crystal  case  method  remark  result
(0001) face of beta-Si3N4 carrying 6.0 OH sites and 6.0 NH sites per nm²  band of the O-H stretch of hydrogen-bonded OH bonded to Si (3 modes per cell) at the reacting site before the step O-H* + HfCl4 → O-HfCl3* + HCl, 1.5 nm² cell  rev-vdW-DF2  -  mean length of the stretching bonds 0.984 Å
amorphous InGaZnO4 with 6.9 OH per nm²  band of the symmetric Si-Cl stretch of Cl bonded to Si (the 2nd highest in wavenumber of 3 such; one mode per cell) at the reacting site before the step O-Si(SiCl3)Cl2* + H2O → O-Si(SiCl3)Cl(OH)* + HCl (earlier: Si2Cl6 binds at O-H and loses Cl as HCl; SiCl3 = trichlorosilyl), 1.2 nm² cell  rev-vdW-DF2  one small patch, and a learned potential made the glass  mean length of the stretching bonds 2.069 Å
Ru(0001), with a quarter layer of O in hcp hollows (2×2)  band of the symmetric C-H stretch of CH3 bonded to Si (3 modes per cell) at the reacting site after the step SiMe3(NMe2) → SiMe3* + NMe2*, 1.0 nm² cell  rev-vdW-DF2  the product may have lower forms  mean length of the stretching bonds 1.103 Å
α-cristobalite SiO2(101) surface with 4.9 single silanol groups per nm²  band of the Si-O stretch of OH bonded to Hf and Si (one mode per cell) at the reacting site before the step O-Hf(OMe)3* + H2O → O-Hf(OH)(OMe)2* + MeOH (earlier: Hf(OMe)4 monomer binds at O-H and loses OMe as MeOH), 1.6 nm² cell  r2SCAN+rVV10  -  mean length of the stretching bonds 1.665 Å; Cartesian force constant between the bond's two atoms (along the bond) 20.3 eV/Å²
bare (110)-oriented Mo  band of the O-H stretch of OH bonded to three Mo (one mode per cell) at the reacting site after the step H2O → OH* + H* (H2O dissociates at a bond to H), 1.1 nm² cell  PBEsol  the product may have lower forms  mean length of the stretching bonds 0.975 Å
otherwise H-covered Si(111)  band of the Si-H stretch of SiH bonded to three Si (one mode per cell) at the reacting site after the step SiH2Cl2(g) → SiH2Cl* + Cl* (at two neighbouring top atoms (bare Si and bare Si)), 1.2 nm² cell  PBEsol  the product may have lower forms  mean length of the stretching bonds 1.505 Å
hydroxylated m-HfO2(-111) surface (OH coverage: 2.3 nm⁻² terminal, 2.3 nm⁻² bridging)  band of the Hf-O stretch of OH bonded to Al and Hf (one mode per cell) at the reacting site after the step O-H* + AlEt3 → O-AlEt2* + C2H6, 1.3 nm² cell  PBEsol  the product may have lower forms  mean length of the stretching bonds 2.150 Å
bare (111)-oriented Cu  band of the symmetric Cu-O stretch of O bonded to three Cu (one mode per cell) at the reacting site after the step MoO2Cl2 → MoOCl2* + O*, 0.9 nm² cell  PBEsol  the product may have lower forms  mean length of the stretching bonds 1.869 Å